Computed values

PET-OMat-S (machine-learned potential) gives hexagonal-diamond Ge (P63/mmc) (-3% biaxial strain in the (0001) plane, other dimensions held) an energy relative to the unstrained cell of 21.45 meV/atom and a mean in-plane stress, positive in tension of -5.111 GPa.